Formula  Case  Functional  Remark  Result
near-interfacial V_O defect with one S atom added, a-Al2O3 on a-InGa3Zn2O8  0.3 Å into the amorphous InGa3Zn2O8 from interface 1  HSE06  one site in one model; a metastable level; includes a wider rearrangement of the stack; this method missed its lab check  Fermi level above the amorphous InGa3Zn2O8 VBM at which charge states +1 and 0 have equal formation energy 1.01 eV
near-interfacial V_O defect with one N atom added, a-HfO2 on a-InGa3Zn2O8  2.5 Å into the amorphous InGa3Zn2O8 from interface 1  HSE06  one site in one model; a metastable level; the glass itself may hold the carrier; includes a wider rearrangement of the stack; its depth differs with its charge; this method missed its lab check  Fermi level above the amorphous InGa3Zn2O8 VBM at which charge states +4 and +3 have equal formation energy 2.37 eV